First-principles data

1. RuO2 (No. 136), carbon at an interstitial site, secondary low-energy site, 3-fold O coordination of C, distorted Ru sublattice, 1.12 Å off the nearest ideal Ru site: r2SCAN (remark: run without spin, though r2SCAN would give the crystal moments) C Bader charge 2.30 e, volume of the C atom's Bader basin 2.8 Å³
2. TaN (P-62m), ε-phase structure, in tension along [10-10], other stresses relaxed: PBEsol (remark: the same calculation in r2SCAN missed its lab check) ideal tensile strength (ITS, first local maximum in true stress) 47.9 GPa
3. a 6-atom Pt cluster on β-Si3N4(10-10) with 4.5 NH2 and 4.5 NH per nm², lowest form found, unreacted with the surface: PBEsol (remark: the same calculation in r2SCAN+rVV10 missed its lab check; a lower flat form between the capping groups may have been missed; rests on an intact structure that is metastable against reacting with the surface; the program warned about an electronic state; the flat form isn't level) E_b/n relative to isolated gas-phase atoms (positive = bound) 4.66 eV
4. clean (0001) surface of cobalt, band of the antisymmetric Mo-Cl stretch of Cl bonded to Co and Mo (one mode per cell) at the reacting site after the step MoOCl4 → MoOCl3* + Cl*, 0.8 nm² supercell: r2SCAN+rVV10 (remark: such values missed their lab check in r2SCAN+rVV10; the product may have lower forms) harmonic wavenumber 335 cm-1
5. PtAl2 (No. 225), CaF2-type, under pure shear stress on (111) along [11-2]: PBEsol (remark: the same calculation in r2SCAN missed its lab check; in r2SCAN an instability sets in before the peak) ideal shear strength (first maximum of the true stress) 10.1 GPa
6. Si-N bond breaking by H3PO4(aq) plus H3O⁺(aq) in SiCN modeled as a Si(CH3)(NH2)2-NHSiH3 cluster, explicit solvation by 3 extra waters, 1 molar etchant in preassociated form, associative channel: PBE0-D3(BJ)/SMD//B3LYP-D4 (remark: this method missed its lab check) Gibbs free energy of association of the separated reactants into the reactant complex at 25 °C -50.0 kJ mol⁻¹, first transition-state free energy referenced to the reactants at infinite separation (silicon–oxygen bond formation, 25 °C) -26.5 kJ mol⁻¹, relative Gibbs energy of intermediate 1 (adduct, 25 °C, separated reactants = 0) -94.7 kJ mol⁻¹, Gibbs free energy of the second transition state (H transfer) relative to the separated reactants at 25 °C -60.4 kJ mol⁻¹, ΔG of the second intermediate vs. separated reactants (adduct, 25 °C) -70.6 kJ mol⁻¹, free energy of the third transition state (Si-N bond breaking) with respect to the isolated reactants at 25 °C -51.5 kJ mol⁻¹
7. Zn4SeS3 (No. 215), palladium at an interstitial site, alloy with ordered site occupancies, growth conditions best suited to forming the defect, μ_Pd − μ_Pd(elemental) = -0.17 eV: r2SCAN with HSE06 band edges (remark: a lower state may be missing; not checked against measurements) formation energy at the VBM for charge state +2 0.72 eV, formation energy at the VBM for charge state +1 1.00 eV, formation energy at the VBM for charge state 0 1.94 eV, formation energy at the VBM for charge state -1 5.69 eV, formation energy at the VBM for charge state -2 8.97 eV, energy of defect formation with the Fermi level at the gap centre 1.94 eV
8. clean (110) surface of molybdenum, gain peak (mostly the C-H stretch of CH bonded to two C and O) in the infrared difference spectrum (after less before, reacting groups only, field normal to the surface, 20 cm-1 line width) of the step AlMe2(OiPr) → AlMe(OiPr)* + Me*, 1.1 nm² supercell: r2SCAN+rVV10 (remark: such values missed their lab check in r2SCAN+rVV10; the product may have lower forms) harmonic wavenumber 2768 cm-1
9. SiH3SiH2SiH2 adsorbate on RhSi(011) in the MnP structure type (axis setting b < a < c), Si-terminated and precovered with 8.8 Cl atoms per nm², 1.58 nm² surface supercell: RPBE//rev-vdW-DF2 (remark: the same calculation in rev-vdW-DF2 missed its lab check on clean surfaces) ΔE_form (ref. SiH4(g) and H2(g)) 0.46 eV, shift in adsorption energy vs. the clean surface (positive if weaker) 0.92 eV
10. Al2O3 on Si(001), O atom (bonded to 1 Si at 1.58 Å and 1 Al at 1.77 Å with an angle of 148°; 3.0 Å from the defect's centre; 0.2 Å into the amorphous Al2O3 from the interface) at a Si dangling bond (backed by two Si and one O) with P in place of the Si (charge -2; 0.5 Å into the Si from the interface) in a stack: PBEsol ΔSCF on HSE06 geometries (remark: atoms' shifts narrowly missed their lab check; one small model of the interface; includes a wider rearrangement of the stack; the defect has rebonded away from its first site) O 1s core-level shift relative to the same atom in the defect-free structure -1.82 eV, ΔE_B^initial(O 1s) vs. the same atom without the defect -1.91 eV, final-state component of the O 1s CLS vs. the same atom in the defect-free cell 0.09 eV
11. wurtzite GaN, nitrogen–manganese complex (N_i–Mn_Ga), ground-state structure at each charge state q: HSE06 (remark: not checked against measurements) lowest principal value of the force dipole tensor at defect charge q = -1, Fermi level at the top of the valence band (positive when it dilates the crystal) 12.2 eV, intermediate principal component of the defect elastic dipole in charge state -1, Fermi energy at the valence-band maximum, positive for a defect that expands the host 14.1 eV, maximum eigenvalue of the elastic dipole tensor P_ij for q = -1 and E_F = E_VBM (positive = expansive) 16.2 eV
12. aqueous oxidation of the Si-H bond of Si(CH3)3-H (a cluster model of hydrogen-rich SiC or SiCO) by peracetic acid, +3 explicit H2O, 1 M etchant, 1-step oxidation: ωB97M-V/C-PCM//B3LYP-D4 (remark: this method missed its lab check; probably too high, as this functional overestimates saddles with a long O-O bond) ΔG‡ vs separated reactants (Si–O and H–O formation, Si–H and O–O cleavage, transfer of 2 H, 25 °C) 135.4 kJ mol⁻¹